Computed values

- BaCuFeLuO5 (P4mm, No. 99): r2SCAN+U and HSE06 (remark: signs depend on the cell's orientation) piezoelectric strain coefficient (d15) 9.0 pC/N, piezoelectric strain coefficient (d31) -4.1 pC/N, piezoelectric strain coefficient (d33) 28.3 pC/N
- Nb2Rh2InSb (I-42d): DFT-r2SCAN (remark: signs depend on the cell's orientation) piezoelectric strain coefficient (d14) 12.3 pC/N, piezoelectric strain coefficient (d36) 12.6 pC/N
- Ba7Cl2F12 (P-6): DFT-r2SCAN (remark: signs depend on the cell's orientation) piezoelectric strain coefficient (d11) 3.2 pC/N, piezoelectric strain coefficient (d22) 2.2 pC/N
- RhSbZr (F-43m, No. 216): DFT-r2SCAN (remark: signs depend on the cell's orientation) piezoelectric strain coefficient (d14) -4.4 pC/N
- Ba8Bi4O17 (P1, No. 1): DFT-r2SCAN (remark: signs depend on the cell's orientation) piezoelectric strain coefficient (d31) -0.1 pC/N, piezoelectric strain coefficient (d32) -2.8 pC/N, piezoelectric strain coefficient (d33) 5.7 pC/N, piezoelectric strain coefficient (d34) -1.1 pC/N, piezoelectric strain coefficient (d35) -1.1 pC/N, piezoelectric strain coefficient (d36) -3.8 pC/N
- MgMnS4Zn2 (I-42m, No. 121): r2SCAN and HSE06 (remark: signs depend on the cell's orientation) piezoelectric strain coefficient (d14) -6.0 pC/N, piezoelectric strain coefficient (d36) -3.9 pC/N
- MgO8Zn7 (P3m1, No. 156): DFT-r2SCAN (remark: signs depend on the cell's orientation) piezoelectric strain coefficient (d15) -12.4 pC/N, piezoelectric strain coefficient (d22) 0.2 pC/N, piezoelectric strain coefficient (d31) -6.0 pC/N, piezoelectric strain coefficient (d33) 12.4 pC/N
- Sc4Ti3O12 (P1): DFT-r2SCAN (remark: signs depend on the cell's orientation) piezoelectric strain coefficient (d21) 4.6 pC/N, piezoelectric strain coefficient (d22) 4.3 pC/N, piezoelectric strain coefficient (d23) -4.2 pC/N, piezoelectric strain coefficient (d24) -0.7 pC/N, piezoelectric strain coefficient (d25) -5.4 pC/N, piezoelectric strain coefficient (d26) -13.9 pC/N